First-principles data

compound  symmetry  case  method  remark  result
Y2Mo2Ge2C  -  thin (100)-oriented layer, ≈9-Å-thick layer, indices in the ordered crystal's lattice basis  DFT (LDA)  -  density of electronic states g(E) within roughly 0.2 eV on either side of the Fermi level 0.571 states/eV per atom
orthorhombic La2ScIr4Sb3  C222  point defect Cu_Ir (site 1 of 3), substituted fraction x = 1/12  r2SCAN+rVV10  -  density of electronic states g(E) within roughly 0.4 eV on either side of the Fermi level 0.564 states/eV per atom
MgPt7Sb2P2  C2/m  Ge substituting for Sb, 1 in 8  DFT-PBEsol  -  energy of substitution 0.46 eV
orthorhombic TaNb2W2Mo(010) surface  Amm2  slab thickness = 4.5 Å  DFT-r2SCAN  -  work function Φ 4.55 eV
trigonal Y3PdZn3Ge2  P31m  point defect V_Y^0, pure-element reservoirs, 54-atom supercell  DFT (LDA)  doubtful: it includes the strain energy of another functional's geometry  defect formation enthalpy ΔH_f 4.26 eV
tetragonal HfNi2Si2  I4/mmm  point defect La_Hf, substituted fraction x = 1/5  optPBE-vdW  -  density of electronic states g(E) within roughly 0.4 eV on either side of the Fermi level 0.586 states/eV per atom
FeCoNi3  Cmcm  (010) surface, 17.3 Å film  DFT (LDA)  -  net magnetization 1.24 μB per atom
tetragonal Sc5Ru4Au(101) surface  P4/mmm  slab thickness = 9.4 Å  DFT-PBEsol  -  density of electronic states g(E) within roughly 0.2 eV on either side of the Fermi level 0.788 states/eV per atom
Nb4CuGaC2  P-6m2  (11-20) surface, 7.8 Å film  DFT-HSE06  -  calculated band gap E_g 0.00 eV
orthorhombic zinc metagermanate (ZnGeO3)  Pnma  point defect S_O (4-fold site), substituted fraction x = 1/24  DFT-HSE06  -  energy of substitution 3.87 eV
FeCoPdNi  P4mm  neutral Pd vacancy, 32-atom cell, from the pure elements  PET-OMat-S (machine-learned potential)  -  defect formation enthalpy ΔH_f 1.44 eV
wurtzite beryllia  P63mc  point defect P_O, substituted fraction x = 1/36  optB86b-vdW  -  net spin magnetic moment per cell 1 Bohr magnetons; largest local spin magnetic moment μ_spin 0.325 Bohr magnetons
FeGa3  P42/mnm  Re substituting for Fe, 1 in 8  DFT-PBEsol  -  net spin magnetic moment per cell 0.928 Bohr magnetons; largest local spin magnetic moment μ_spin 0.635 Bohr magnetons
germanium(II) oxide (GeO)  -  point defect F_O in a sheet, substituted fraction x = 1/16  DFT-r2SCAN  doubtful  work function Φ 4.47 eV
tetragonal vanadium mononitride (VN)  I41md  (110) surface plane, slab thickness = 5.6 Å  DFT-r2SCAN  -  E_surf 3.33 J/m2
orthorhombic Mg14ZrAl  Amm2  point defect Cd_Mg (site 7 of 7), x_Cd = 1.79%  DFT-HSE06  -  density of electronic states g(E) within roughly 0.4 eV on either side of the Fermi level 0.409 states/eV per atom
Ta5NbMo6  Immm  (001) surface, 13.5 Å film  DFT (LDA)  -  work function Φ 4.48 eV
tetragonal Y4AuAg3  P4/mmm  point defect Ag_i^0, pure-element reservoirs, 32-atom supercell  DFT-PBEsol  doubtful  defect formation enthalpy ΔH_f 1.63 eV
monoclinic Ba3SSe2  C2/c  point defect As_S, substituted fraction x = 1/6  revPBE0  doubtful  calculated largest energy gap near the Fermi level 1.857 eV
Mn2CuCoSe4  P-42m  -  DFT-PBEsol  doubtful  net magnetization 0.75 μB per atom
cubic Co3Ga  Pm-3m  -  rVV10+SOC  -  density of electronic states g(E) within roughly 0.4 eV on either side of the Fermi level 1.506 states/eV per atom; largest local spin magnetic moment μ_spin 1.329 Bohr magnetons; maximum absolute local orbital moment 0.098 Bohr magnetons
Rb4IrO4  I4/m  neutral O vacancy, 36-atom cell, from the pure elements  DFT (LDA)  not the ground state; doubtful: it includes the strain energy of another functional's geometry  defect formation enthalpy ΔH_f 4.13 eV
hexagonal La3Co3Bi(0001) surface  P63/m  slab thickness = 8.5 Å  DFT-r2SCAN  -  work function Φ 2.67 eV
tetragonal YRuSn3  I4mm  -  DFT-r2SCAN  -  density of electronic states g(E) within roughly 0.2 eV on either side of the Fermi level 0.377 states/eV per atom